- Sr3LaO4 (P4/nmm): r²SCAN, for the best-conducting or the mean polarisation threshold energy for interband transitions to give ε″ = 1 (most conductive or averaged polarisation) 0.72 eV, lowest plasmon resonance energy (max-conductivity or avg. polarization) 0.72 eV
- Lu2Sc3O7 (C2/m): r²SCAN, for the best-conducting or the mean polarisation threshold energy for interband transitions to give ε″ = 1 (most conductive or averaged polarisation) 5.54 eV, lowest plasmon resonance energy (max-conductivity or avg. polarization) 1.81 eV
- Sr2Hg2Nb3O10 (I4/mmm): r²SCAN+rVV10, for the best-conducting or the mean polarisation threshold energy for interband transitions to give ε″ = 1 (most conductive or averaged polarisation) 2.33 eV, lowest plasmon resonance energy (max-conductivity or avg. polarization) 1.58 eV
- BaAg6Al4Ge2O12 (C2/m): r²SCAN, for the best-conducting or the mean polarisation threshold energy for interband transitions to give ε″ = 1 (most conductive or averaged polarisation) 3.76 eV, lowest plasmon resonance energy (max-conductivity or avg. polarization) 2.15 eV
- PdAlO2 (R-3m): r²SCAN, for the best-conducting or the mean polarisation threshold energy for interband transitions to give ε″ = 1 (most conductive or averaged polarisation) 0.55 eV
- Ag3O (P-31m): r²SCAN+rVV10, for the best-conducting or the mean polarisation threshold energy for interband transitions to give ε″ = 1 (most conductive or averaged polarisation) 0.34 eV
- PtTe2 (R-3m): r²SCAN, for the best-conducting or the mean polarisation threshold energy for interband transitions to give ε″ = 1 (most conductive or averaged polarisation) 0.37 eV
- Ta3SeS8 (P21/m): r²SCAN, for the best-conducting or the mean polarisation threshold energy for interband transitions to give ε″ = 1 (most conductive or averaged polarisation) 0.50 eV, lowest plasmon resonance energy (max-conductivity or avg. polarization) 0.94 eV
- Sr3NdO4 (Pm-3m): r²SCAN+rVV10, for the best-conducting or the mean polarisation threshold energy for interband transitions to give ε″ = 1 (most conductive or averaged polarisation) 1.36 eV, lowest plasmon resonance energy (max-conductivity or avg. polarization) 2.17 eV
- ZnSb3O8 (Immm): r²SCAN, for the best-conducting or the mean polarisation threshold energy for interband transitions to give ε″ = 1 (most conductive or averaged polarisation) 4.28 eV, lowest plasmon resonance energy (max-conductivity or avg. polarization) 1.74 eV
- Ge3NbN5 (P-3m1): r²SCAN, for the best-conducting or the mean polarisation threshold energy for interband transitions to give ε″ = 1 (most conductive or averaged polarisation) 1.90 eV
- KSnS2 (R-3m): r²SCAN, for the best-conducting or the mean polarisation threshold energy for interband transitions to give ε″ = 1 (most conductive or averaged polarisation) 2.33 eV, lowest plasmon resonance energy (max-conductivity or avg. polarization) 1.17 eV
- SrAg6Al4Ge2O12 (C2/m): r²SCAN, for the best-conducting or the mean polarisation threshold energy for interband transitions to give ε″ = 1 (most conductive or averaged polarisation) 3.74 eV, lowest plasmon resonance energy (max-conductivity or avg. polarization) 2.18 eV
- Ba5O4 (I4/mmm): r²SCAN, for the best-conducting or the mean polarisation threshold energy for interband transitions to give ε″ = 1 (most conductive or averaged polarisation) 0.86 eV
- NaZrSe2 (R-3m): r²SCAN, for the best-conducting or the mean polarisation threshold energy for interband transitions to give ε″ = 1 (most conductive or averaged polarisation) 2.01 eV, lowest plasmon resonance energy (max-conductivity or avg. polarization) 1.56 eV
- Sr2LuS3 (P-3m1): r²SCAN, for the best-conducting or the mean polarisation threshold energy for interband transitions to give ε″ = 1 (most conductive or averaged polarisation) 0.71 eV, lowest plasmon resonance energy (max-conductivity or avg. polarization) 1.85 eV
- BiScGaO4 (R-3m): r²SCAN, for the best-conducting or the mean polarisation threshold energy for interband transitions to give ε″ = 1 (most conductive or averaged polarisation) 1.99 eV, lowest plasmon resonance energy (max-conductivity or avg. polarization) 1.70 eV
- Ba2TaMoO6 (P4/mmm): r²SCAN, for the best-conducting or the mean polarisation threshold energy for interband transitions to give ε″ = 1 (most conductive or averaged polarisation) 1.55 eV, lowest plasmon resonance energy (max-conductivity or avg. polarization) 0.82 eV
- Sr2Ag2Hg2Nb3O10 (Cmmm): r²SCAN+rVV10, for the best-conducting or the mean polarisation threshold energy for interband transitions to give ε″ = 1 (most conductive or averaged polarisation) 0.45 eV, lowest plasmon resonance energy (max-conductivity or avg. polarization) 2.18 eV
- BaSr2BiF4 (P4mm): r²SCAN, for the best-conducting or the mean polarisation threshold energy for interband transitions to give ε″ = 1 (most conductive or averaged polarisation) 3.58 eV, lowest plasmon resonance energy (max-conductivity or avg. polarization) 2.19 eV
- Ti2O2N (Immm): r²SCAN, for the best-conducting or the mean polarisation threshold energy for interband transitions to give ε″ = 1 (most conductive or averaged polarisation) 0.79 eV, lowest plasmon resonance energy (max-conductivity or avg. polarization) 1.87 eV